Simulation summary

We ran B3LYP-D4/C-PCM on low-k OSG Si-O scission by F⁻(aq) with NH4⁺(aq) (cluster model Si(CH3)(OH)2-OSi(OH)3) (3 additional explicit water molecules, 1 M preassociated etchant, associative pathway) (remark: this method missed its lab check) and found that its free-energy increase ΔG at 25 °C between the two states identified by ωB97M-V as setting the barrier is 61.1 kJ/mol.
We ran HSE06-D3(BJ)//r2SCAN+rVV10 on the reaction In* + PEt3(g) → In(PEt3)* at a top In atom (originally bonded to 3 O and 3 F) on fluorinated bixbyite In2O3(111), with 3.4 F per nm² (1.78 nm² cell) (remark: not checked against measurements; a state may be metastable) and found that its ΔE_uptake of the ligand is -1.41 eV.